We ran rev-vdW-DF2//r2SCAN+rVV10 on dried amorphous SiO2 with strained, exposed Si sites, 1.4 free OH/nm² and adsorbed ZrCl4 (coverage 0.69 per nm², reacted: split into ZrCl3 (on O) and Cl (on Si), 1 Zr-Cl bond opened) (remark: the same calculation in r2SCAN+rVV10 missed its lab check; one small patch, and a learned potential made the glass; the surface is metastable, as it has a lower form; other products may be lower) and found that its energy change on reactive adsorption of the gas-phase molecule (negative if exothermic) is -2.59 eV.

When PCl3 adsorbed on H-terminated Si(100)-(2×1) with one H per dimer atom (coverage 0.85 per nm², reacted: split into PCl2 (on Si) and Cl (on Si), 1 P-Cl bond opened) is calculated with RPBE-D3//r2SCAN+rVV10 (remark: not checked against measurements; other products may be lower), the energy change on reactive adsorption of the gas-phase molecule (negative if exothermic) is -0.94 eV.

When Cu(111) with adsorbed SiH2Br2 and no other surface species or termination layer (coverage 1.14 per nm², reacted: split into SiH2Br (on Cu) and Br (on Cu), 1 Br-Si bond opened) is calculated with rev-vdW-DF2 (remark: the same calculation in r2SCAN+rVV10 missed its lab check; other products may be lower), the energy change on reactive adsorption of the gas-phase molecule (negative if exothermic) is -1.37 eV.

We ran RPBE-D3//r2SCAN+rVV10 on atomic O adsorbed on hydroxylated β-Ga2O3(010), with 5.8 terminal OH and 5.8 bridging OH per nm² (coverage 0.73 per nm², reacted: O2H (with OH from the surface, on Ga)) (remark: not checked against measurements; other products may be lower) and found that its energy change on reactive adsorption of the gas-phase molecule (negative if exothermic) is -1.93 eV.